Computed values

Formula & Space group & Method & V/N [Å³ per atom] \\
\hline
Zn$_3$Pt$_3$PdMn & No. 47 & PBEsol & 14.0 \\